Simulation summary

rhombohedral Ba2 Ga1 Pt1 (space group R3m) by HSE06 → ΔH_f -0.70 eV/atom
rhombohedral Be2 Hg5 Te7 (space group R3m) by rMS-RPBEl (remark: doubtful: it includes the strain energy of another functional's geometry) → ΔH_f -0.20 eV/atom
CeNI (space group P4/nmm) by r2SCAN+D3(BJ) → ΔH_f -1.90 eV/atom
monoclinic Bi2 Te5 (space group C2/m) by r2SCAN+SOC (remark: doubtful: it includes the strain energy of another functional's geometry) → ΔH_f -0.01 eV/atom
ScNiZn4 (space group P-6m2) by MACE-MPA-0 (machine-learned potential) → ΔH_f -0.30 eV/atom
monoclinic Be1 S1 Se5 Zn5 (space group Pm) by PBEsol → ΔH_f -0.70 eV/atom
tetragonal Al1 Ca2 La1 N1 (space group P4/mmm) by LDA (remark: doubtful: it includes the strain energy of another functional's geometry) → ΔH_f -0.76 eV/atom
monoclinic barium titanium trisulfide (BaTiS3) (space group C2/m) by PBEsol → ΔH_f -1.76 eV/atom
tetragonal Al1 Ga1 Pb1 Se4 (space group P4/nbm) by r2SCAN → ΔH_f -0.82 eV/atom
tetragonal Cu8 Rh1 (space group I4/mmm) by MACE-MPA-0 (machine-learned potential) → ΔH_f 0.00 eV/atom
orthorhombic Al1 Ga1 Te2 (space group Pnma) by r2SCAN → ΔH_f -0.37 eV/atom
hexagonal Ag2 Al3 Y1 (space group P6/mmm) by TPSS → ΔH_f -0.34 eV/atom
tetragonal Ga3 Ru2 (space group I4/mmm) by PBEsol → ΔH_f -0.34 eV/atom
tetragonal Ni6 Sb1 Si1 (space group P4/mmm) by r2SCAN → ΔH_f -0.25 eV/atom
Cu2ZnPbSe4 (space group I-42m) by r2SCAN+rVV10 (remark: doubtful: it includes the strain energy of another functional's geometry) → ΔH_f -0.39 eV/atom
trigonal Ga2 In2 S1 Te3 (space group P3m1) by PBEsol+D3(BJ) (remark: doubtful: it includes the strain energy of another functional's geometry) → ΔH_f -0.27 eV/atom
InAl3NSb3 (space group R3m) by PET-OMat-S (machine-learned potential) → ΔH_f -0.12 eV/atom
cubic Ge1 Hf4 Sn3 (space group P-43m) by PET-OMat-S (machine-learned potential) → ΔH_f 0.67 eV/atom
orthorhombic As1 Ba2 P1 Sc2 (space group Imma) by MS-PBEl (remark: doubtful: it includes the strain energy of another functional's geometry) → ΔH_f -0.98 eV/atom
Lu2TeS (space group R3m) by BEEF-vdW → ΔH_f -1.46 eV/atom
Fe2RuCd3 (space group P4/mmm) by r2SCAN → ΔH_f 0.41 eV/atom
trigonal B2 Ge1 Mo6 (space group P312) by PET-MAD-S 1.6 (machine-learned potential) → ΔH_f 0.19 eV/atom
orthorhombic strontium monoaluminate (SrAl2O4) (space group Pnma) by LDA (remark: doubtful: it includes the strain energy of another functional's geometry) → ΔH_f -3.28 eV/atom; vs experimental value: SrAl2O4 (P21): formation enthalpy = -2340.5 kJ/mol (298 K)
tetragonal O1 Pd1 Ti2 Zr1 (space group I4/mcm) by LDA (remark: doubtful: it includes the strain energy of another functional's geometry) → ΔH_f -1.56 eV/atom
tetragonal Ir1 Ru2 W1 (space group P4/mmm) by PBEsol → ΔH_f -0.18 eV/atom
rhombohedral Ga5 N4 (space group R-3m) by RPA@r2SCAN → ΔH_f -0.05 eV/atom
monoclinic Ga2 S1 Se1 Te1 (space group Cm) by LDA (remark: doubtful: it includes the strain energy of another functional's geometry) → ΔH_f -0.47 eV/atom
cubic Au6 Sb1 Sn1 (space group Fm-3m) by PBEsol → ΔH_f 0.01 eV/atom
CsRbS (space group P42/mmc) by PET-OMAD-S (machine-learned potential) → ΔH_f -1.05 eV/atom
rhombohedral Mo1 Se12 W3 (space group R-3) by PBEsol → ΔH_f -0.23 eV/atom
Ca2Cu2NAs (space group P-6m2) by HSE06 → ΔH_f -0.40 eV/atom
chalcopyrite ZnSiSb2 by r2SCAN → ΔH_f -0.02 eV/atom